Ga3PAsSb [P3m1], (11-20) surface, 6.1 Å film; DFT (PBEsol); electron affinity: 4.85 eV
Al<sub>4</sub>P<sub>2</sub>AsSb(010) [Cm, #8], slab thickness = 8.1 Å; DFT (PBEsol); electron affinity: 4.31 eV
SnGeS2Se2, sheet; vdW-DF-cx (remark: doubtful); electron affinity: 5.80 eV
SnCaF<sub>2</sub>I<sub>2</sub> [P4mm, #99], atomically thin sheet, layer count 1; HSE06@PBE (remark: doubtful); electron affinity: 3.38 eV